First-principles data

formula & symmetry & case & theory & remark & VBM depth below vacuum [eV] \\
\hline
AsCuSr & P6$_{3}$/mmc & (0001) face, terminated by a half layer of Sr, with CuAs beneath, from the bulk band edges & r²SCAN & The ionisation energy lies outside the usual range, so it may be wrong & 1.70 \\
B$_{4}$FeO$_{7}$ & P2$_{1}$/m & (100) face, BO-terminated, with 3 O beneath, from the bulk band edges & r2SCAN+U & - & 5.55 \\